DFT results

| Crystal | Space group | Case | Theory | Remark | Result |
|---|---|---|---|---|---|
| Cd1 Mg1 O2 | R3m, rhombohedral | - | mBJ | doubtful | hole eff. mass (directional harmonic avg.) 1.345 m_0 |
| Cs2NaAlBrF5 | I4mm | - | DFT-LDA | - | hole eff. mass (directional harmonic avg.) 0.831 m_0 |
| cubic perovskite CsHgF3 | Pm-3m, cubic | biaxial ε∥ = -3.6%, (111) plane | PBEsol+D3(BJ) | doubtful | hole eff. mass (directional harmonic avg.) 0.763 m_0 |
| Cd2 Ga1 Li1 S4 | I-42m, tetragonal | - | PBEsol+D3 | - | hole eff. mass (directional harmonic avg.) 0.461 m_0 |
| Ga2 Ge1 Se1 | I-42d, tetragonal | - | HISS | - | hole eff. mass (directional harmonic avg.) 0.179 m_0; Voigt–Reuss–Hill shear modulus 39.94 GPa; E_Hill 99.34 GPa; elastic tensor component C11 100.5 GPa; elastic tensor component C12 48.69 GPa; elastic tensor component C13 44.42 GPa |
| As2 Ga5 P3 | Imm2, orthorhombic | - | DFT-LDA | - | hole eff. mass (directional harmonic avg.) 0.163 m_0 |
| Ca1 Mg3 N6 Sb2 | P1, triclinic | - | optB86b-vdW | doubtful | hole eff. mass (directional harmonic avg.) 3.450 m_0 |
| Sc2SnSe2S2 | Cm | - | HISS | - | hole eff. mass (directional harmonic avg.) 0.387 m_0; mixing enthalpy with respect to C2/m Sc2SnSe4 and C2/m Sc2SnS4 -0.044 meV atom⁻¹ |
| Cd3 Mg1 Se2 Te2 | Amm2, orthorhombic | - | GLLB-SC | - | hole eff. mass (directional harmonic avg.) 0.295 m_0 |
| Ba1 F1 S2 Y1 | P4/mmm, tetragonal | - | AM05 | - | hole eff. mass (directional harmonic avg.) 0.546 m_0 |
| Nb1 O7 Y3 | Cmcm, orthorhombic | - | r2SCAN meta-GGA | - | hole eff. mass (directional harmonic avg.) 2.024 m_0 |
| H5 K1 Rb4 | R-3m, rhombohedral | - | DFT-LDA | doubtful | hole eff. mass (directional harmonic avg.) 0.705 m_0 |
| O4 Sn1 Te1 | P2_13, cubic | - | r2SCAN meta-GGA | doubtful | hole eff. mass (directional harmonic avg.) 3.007 m_0 |
| Br1 Cs4 I1 O1 | I4mm, tetragonal | - | SCAN+rVV10 | doubtful | hole eff. mass (directional harmonic avg.) 1.055 m_0 |
| ScAl2N3 | I-4m2 | - | WC | doubtful | hole eff. mass (directional harmonic avg.) 1.767 m_0 |
| Bi1 K1 S1 Se1 | R3m, rhombohedral | - | DFT (PBEsol) | doubtful | hole eff. mass (directional harmonic avg.) 1.580 m_0 |
| Ba2 H3 In3 Sn3 Sr1 | R3, rhombohedral | - | DFT (PBEsol) | - | hole eff. mass (directional harmonic avg.) 0.086 m_0; Voigt–Reuss–Hill shear modulus 27.61 GPa; E_Hill 66.79 GPa; highest Γ-point phonon frequency of the simulation cell 1064 cm-1; mixing enthalpy with respect to P3m1 BaInSnH and P3m1 SrInSnH -0.141 meV atom⁻¹; ν (Hill average) 0.209 |
| Cu2 O4 Sn1 Zn1 | C2/m, monoclinic | - | DFT (PBEsol) | doubtful | hole eff. mass (directional harmonic avg.) 2.413 m_0 |
| F1 Te1 Y1 | Cmcm, orthorhombic | - | HSE06 hybrid DFT | - | hole eff. mass (directional harmonic avg.) 0.427 m_0; Voigt–Reuss–Hill shear modulus 23.20 GPa; E_Hill 59.71 GPa; highest Γ-point phonon frequency of the simulation cell 424.9 cm-1; ν (Hill average) 0.287; longitudinal sound speed in the polycrystalline material 3.853 km s⁻¹ |
| Hf1 S4 Si1 | I4_1/amd, tetragonal | - | BEEF-vdW | - | hole eff. mass (directional harmonic avg.) 1.053 m_0; Voigt–Reuss–Hill shear modulus 43.55 GPa; E_Hill 111.5 GPa; elastic tensor component C11 138.9 GPa; elastic tensor component C12 29.34 GPa |
| B4 In1 N5 | Imm2, orthorhombic | - | MS2 | - | hole eff. mass (directional harmonic avg.) 1.012 m_0 |
| Mg1 P1 Sb3 Si2 Zn1 | P1, triclinic | - | r2SCAN meta-GGA | - | hole eff. mass (directional harmonic avg.) 0.191 m_0; mixing enthalpy with respect to I-4 MgZnSi2P4 and I-4 MgZnSi2Sb4 26.41 meV atom⁻¹ |
| Ba2 Mg1 S3 | P-3m1, trigonal | - | DFT-LDA | - | hole eff. mass (directional harmonic avg.) 0.501 m_0 |
| In4 N5 Sc1 | I-4m2, tetragonal | - | DFT (PBEsol) | doubtful: the gap is so narrow that the bands may be inverted | hole eff. mass (directional harmonic avg.) 0.553 m_0 |